- GeSe2 in the amorphous state, one H2O molecule, at one cell's bottleneck, in a ring of 10 Ge and 10 Se atoms, centred 2.46 Å from the nearest atom of the undisturbed glass, closest contact H to Se 2.33 Å: PBE0-D3(BJ) on r2SCAN+rVV10 geometries (remark: not checked against measurements; a learned potential made the glass; one of the path's saddles is unconfirmed, so the barrier may be too low) activation energy for permeation, from the gas phase to the top of the easiest path through the glass -0.06 eV, energy barrier for diffusion along the easiest path through the glass (highest point minus lowest-energy site) 0.57 eV
- Na2Si2O5 in the amorphous state, one He atom, at one cell's bottleneck, in a ring of 1 Na, 5 Si and 6 O atoms, centred 1.51 Å from the nearest atom of the undisturbed glass, closest contact He to Na 2.01 Å: r2SCAN on r2SCAN+rVV10 geometries (remark: not checked against measurements; a learned potential made the glass; the top is approximate, as no saddle converged) activation energy for permeation, from the gas phase to the top of the easiest path through the glass 0.68 eV, energy barrier for diffusion along the easiest path through the glass (highest point minus lowest-energy site) 0.62 eV
- As2Se3 in the amorphous state, one HF molecule: r2SCAN on r2SCAN+rVV10 geometries (remark: not checked against measurements; a learned potential made the glass; in some cells a lower path may be missing, or the gas only turns or shifts at the saddle) gas permeation barrier, taken as the maximum insertion energy along the easiest path through the glass with respect to the free gas (median of 5 supercells) 0.38 eV, median diffusion activation energy ED (5 cells, maximum along the most favourable pathway through the glass, measured from the most stable site) 0.74 eV
- BPSG (Si28B6P4O75 model, Si:B:P = 14:3:2), one NO molecule, at one cell's bottleneck, in a ring of 7 Si, 1 B, 1 P and 9 O atoms, centred 2.21 Å from the nearest atom of the undisturbed glass, closest contact N to B 2.52 Å: rev-vdW-DF2 on r2SCAN+rVV10 geometries (remark: not checked against measurements; the glass is a bond-switching model; the search can miss sites where the gas takes an electron or reacts) activation energy for permeation, from the gas phase to the top of the easiest path through the glass 0.52 eV, energy barrier for diffusion along the easiest path through the glass (highest point minus lowest-energy site) 0.81 eV
- MgAl2O4 in the amorphous state, one He atom, at one cell's bottleneck, in a ring of 2 Al, 2 Mg and 4 O atoms, centred 1.87 Å from the nearest atom of the undisturbed glass, closest contact He to Al 2.05 Å: PBE0-D3(BJ) on r2SCAN+rVV10 geometries (remark: not checked against measurements; a learned potential made the glass) activation energy for permeation, from the gas phase to the top of the easiest path through the glass 1.20 eV, energy barrier for diffusion along the easiest path through the glass (highest point minus lowest-energy site) 1.15 eV
- amorphous SiO2 structure of typical density obtained via bond-switching moves, one NO molecule, at one cell's bottleneck, in a ring of 7 Si and 7 O atoms, centred 2.37 Å from the nearest atom of the undisturbed glass, closest contact N to O 2.50 Å: r2SCAN on r2SCAN+rVV10 geometries (remark: not checked against measurements; the glass is a bond-switching model; the search can miss sites where the gas takes an electron or reacts; one of the path's saddles is unconfirmed, so the barrier may be too low) activation energy for permeation, from the gas phase to the top of the easiest path through the glass 0.51 eV, energy barrier for diffusion along the easiest path through the glass (highest point minus lowest-energy site) 0.64 eV
- amorphous GeS2, one Xe atom, at one cell's bottleneck, centred 2.59 Å from the nearest atom of the undisturbed glass, closest contact Xe to S 3.30 Å: r2SCAN on r2SCAN+rVV10 geometries (remark: not checked against measurements; a learned potential made the glass; the top is approximate, as no saddle converged) activation energy for permeation, from the gas phase to the top of the easiest path through the glass 1.19 eV, energy barrier for diffusion along the easiest path through the glass (highest point minus lowest-energy site) 0.83 eV
- Y2Si2O7 in the amorphous state, one Ar atom, at one cell's bottleneck, in a ring of 3 Y, 2 Si and 5 O atoms, centred 1.37 Å from the nearest atom of the undisturbed glass, closest contact Ar to O 2.49 Å: rev-vdW-DF2 on r2SCAN+rVV10 geometries (remark: not checked against measurements; a learned potential made the glass; bonds of the glass change) activation energy for permeation, from the gas phase to the top of the easiest path through the glass 3.90 eV, energy barrier for diffusion along the easiest path through the glass (highest point minus lowest-energy site) 3.07 eV